Calculated properties

* HfO2(-111) (monoclinic, hydroxylated, 2.3 terminal OH nm⁻² + 2.3 bridging OH nm⁻²), Cl atom (in C10H10ClHf; bonded to Hf, and to Hf of the surface) of the adsorbed product of the step O-H* + HfCp2Cl2 → O-Hf(C5H5)2Cl* + HCl, coverage 0.76 × 10¹⁴ cm⁻²: PBEsol ΔSCF on r2SCAN+rVV10 geometries (remark: its lab check passed, but had no case like this; the product may have lower forms) Cl 2p3/2 binding energy (referenced to the vacuum level of the adsorbate-free surface, calibrated to one measured line) 204.12 eV
* interstitial Sb in amorphous InGaZnO4, charge state +5, E_F at midgap, averaged over the lowest-energy site of each cell: r2SCAN+rVV10 on r2SCAN geometries (remark: not checked against measurements; a learned potential made the glass) solution energy referenced to bulk Sb -1.99 eV, formation energy with μ_Sb set to the energy of an isolated Sb atom -4.78 eV
* C at the asymmetric 82° grain boundary (-1 3 -2)/(-1 0 1) in C54 TiSi2, lowest arrangement found, 4.97 solute atoms per nm², with a the shortest axis and c the longest: LAK + Landauer transport (remark: the same calculation in r2SCAN missed its lab check on pure metals' clean boundaries) excess specific resistance relative to the clean boundary 0.55 fΩ m², specific resistance 2.52 fΩ m², ⟨R⟩ for electrons impinging from the (-1 3 -2) grain 61.3 %, ⟨R⟩ for electrons impinging from the (-1 0 1) grain 62.2 %, Landauer conductance per unit cross-sectional area 0.2450 ×10¹⁵ S/m²
* an adlayer of AlF on Al-terminated Al3Ti(110), 1.4 nm² cell: RPBE//rev-vdW-DF2 (remark: not checked against measurements; at best metastable in rev-vdW-DF2) average E_ads at 10.7 adsorbates/nm², negative for exothermic adsorption -1.49 eV, average E_ads at 12.9 adsorbates/nm², negative for exothermic adsorption -1.35 eV
* silicon, substitutional Al complexed with substitutional N, charge -1, spin 1/2, about Cs symmetry, nucleus: Si with 4 Si at 2.35 to 2.36 Å, 3.77 Å from the atom with the most spin: DD-PBE0 on HSE06 geometries spin density integrated over the atom's Voronoi cell 0.032 electrons
* Ru–CH3CH bond cleavage in adsorbed Ru(CH3CH), giving Ru* + CH3CH*, on Ru(10-11): rev-vdW-DF2 (remark: this method puts whole depositions too far uphill) reaction energy with each species adsorbed separately -0.27 eV
* layered hexagonal GaN (layers constrained to be planar) with 33.3% of all cations replaced by Sc, exclusively in alternate basal planes, fully relaxed Ga32Sc16N48 supercell: PBEsol cell length a 3.466 Å, cell parameter c 4.505 Å
* a-InGaO (In:Ga = 2:1), Ga atom (bonded to 4 O; 3.76 Å from the defect) at interstitial H (charge -1; as H on metal; nearest metals Ga at 1.8 Å, In at 1.8 Å, In at 2.9 Å, Ga at 3.0 Å and Ga at 3.3 Å): r2SCAN (remark: such values missed their lab check; a learned potential made the glass; usually not the lowest form at this charge) gallium-71 quadrupolar coupling C_Q 16.4 MHz, asymmetry η_Q of the quadrupole coupling tensor 0.66